DFT results

r2SCAN ΔSCF on r2SCAN+rVV10 geometries gives a Co atom (bonded to 7 C, and to Zr of the surface) of intact adsorbed CoCp(CO)2 on bare monoclinic ZrO2(-111) (coverage 0.75 per nm²) (remark: not checked against measurements; less sure for a transition metal in a compound) an initial-state part of the Co 2p3/2 shift (relative to Co bonded to 7 C in gaseous CoCp(CO)2) of 0.14 eV.